Within PET-MAD-S 1.6 (machine-learned potential), Cu2GaBTe4 [I-4] is found to have a C44 of 41.70 GPa, a highest Γ-point phonon frequency of the simulation cell of 464.8 cm⁻¹, a Voigt-Reuss-Hill Poisson ratio ν_VRH of 0.273, a longitudinal wave velocity of the polycrystalline aggregate of 4.062 km s⁻¹, an aggregate shear-wave velocity VS of 2.270 km s⁻¹ and an elastic-constant Debye temperature TD of 259.0 K.
Within PET-OMAD-S (machine-learned potential), TaW4 [I4/mmm, no. 139] is found to have a C44 of 110.2 GPa, a Voigt-Reuss-Hill Poisson ratio ν_VRH of 0.325, a longitudinal wave velocity of the polycrystalline aggregate of 4.645 km s⁻¹, an aggregate shear-wave velocity VS of 2.367 km s⁻¹ and an elastic-constant Debye temperature TD of 313.0 K. In the lab, Ta0.20W0.80 (alloy, A2 (bcc), Im-3m) shows a Debye temperature of 354 K (calorimetric, low-temperature limit).
FeInZr2 [P4/mmm, no. 123] was studied in PET-OMat-S (machine-learned potential), where its C44 equals 13.07 GPa and its Voigt-Reuss-Hill Poisson ratio ν_VRH equals 0.383.
Within DFT-PBEsol, BiHgP [R3m, no. 160] is found to have a C44 of 8.92 GPa, a Voigt-Reuss-Hill Poisson ratio ν_VRH of 0.325, a longitudinal wave velocity of the polycrystalline aggregate of 2.108 km s⁻¹, an aggregate shear-wave velocity VS of 1.073 km s⁻¹ and an elastic-constant Debye temperature TD of 120.6 K.